Simulation summary

vdW-DF3-opt1 run on Mo4Al3 (I4/mmm, tetragonal), gallium substitutional on aluminum (next to 8 Al and 6 Mo), 1/15 substitution (remark: doubtful: it includes the strain energy of another functional's geometry) finished: substitutional energy = 0.25 eV
vdW-DF run on Hf4N5 (I4/m, tetragonal), carbon substitutional on nitrogen (4-fold site), 1/20 substitution (remark: doubtful: it includes the strain energy of another functional's geometry) finished: substitutional energy = 2.62 eV
r2SCAN+SOC run on Sc2Se (P63/mmc, hexagonal), chlorine substitutional on selenium, 1/8 substitution finished: substitutional energy = 0.14 eV
rev-vdW-DF2 run on Ti2SnS6 (P-31m), In substituting for Ti, 1 in 6 finished: substitutional energy = 3.35 eV
r²SCAN run on B2 NiMn, zinc substitutional on nickel, 1/16 substitution finished: substitutional energy = 0.43 eV
GGA-PBEsol run on Sc3ZnO (P63/m, hexagonal), carbon substitutional on oxygen, 1/6 substitution finished: substitutional energy = 4.88 eV
r²SCAN run on SrMgAuAg (R3m), La substituting for Sr, 1 in 13 finished: substitutional energy = -0.01 eV
PBEsol+D3 run on Ga7AlP2As6 (R3m, rhombohedral), indium substitutional on gallium (site 4 of 7), 1/21 substitution (remark: doubtful: it includes the strain energy of another functional's geometry) finished: substitutional energy = 0.24 eV
TM run on GdBi2O4Cl (P4/mmm, tetragonal), sulfur substitutional on oxygen, 1/16 substitution (remark: doubtful: it includes the strain energy of another functional's geometry) finished: substitutional energy = 3.79 eV
GGA-PBEsol run on CdP2 (Pna21), B substituting for P (site 2 of 2), 1 in 16 finished: substitutional energy = 1.89 eV
GGA-PBEsol run on rock-salt PbTe (Fm-3m), W substituting for Pb, 1 in 16 finished: substitutional energy = 4.13 eV
AM05 run on SC16 GaAs (Pa-3, cubic), molybdenum substitutional on gallium, 1/16 substitution (remark: doubtful: it includes the strain energy of another functional's geometry) finished: substitutional energy = 2.43 eV
GGA-PBEsol run on orthorhombic PtSi (Pnma, orthorhombic), magnesium substitutional on platinum, 1/16 substitution finished: substitutional energy = 1.88 eV
DFT-LDA run on wurtzite MgTe, mercury substitutional on magnesium, 1/18 substitution (remark: doubtful: it includes the strain energy of another functional's geometry) finished: substitutional energy = 1.48 eV
rVV10 run on Pt3ZrTeSe7 (P3m1, trigonal), sulfur substitutional on selenium (site 7 of 7), 1/21 substitution finished: substitutional energy = -0.12 eV
r²SCAN run on Ca2PbBr6, S substituting for Br (next to 1 Ca and 2 Pb) in a sheet, 1 in 18 finished: substitutional energy = 2.53 eV
r²SCAN run on Sr2Pt3AuGa4 (C222), Ge substituting for Ga (site 1 of 3), 1 in 12 finished: substitutional energy = 0.22 eV
GGA-PBEsol run on La2Zn3AlGe4 (C222, orthorhombic), silicon substitutional on germanium (site 1 of 3), 1/12 substitution finished: substitutional energy = 0.17 eV
r2SCAN+rVV10 run on Nb2WMo4 (R3m), V substituting for Mo (next to 4 Mo and 4 Nb), 1 in 16 (remark: doubtful: it includes the strain energy of another functional's geometry) finished: substitutional energy = 0.02 eV
r²SCAN run on Hf2InTe4 (P2/m), Nb substituting for Hf (site 1 of 2), 1 in 8 finished: substitutional energy = 1.40 eV
GGA-PBEsol run on Ru3Sn7 (Im-3m), Os substituting for Ru, 1 in 12 finished: substitutional energy = 0.77 eV
DFT-LDA run on Cs2AgNbSe4 (Fddd), Sn substituting for Nb, 1 in 4 (remark: doubtful: it includes the strain energy of another functional's geometry) finished: substitutional energy = 2.90 eV
r²SCAN run on VSi2 (P3212, trigonal), zirconium substitutional on vanadium, 1/9 substitution finished: substitutional energy = 0.70 eV
rVV10 run on W2MoTe6 (P-6m2, hexagonal), niobium substitutional on molybdenum, 1/4 substitution finished: substitutional energy = -0.50 eV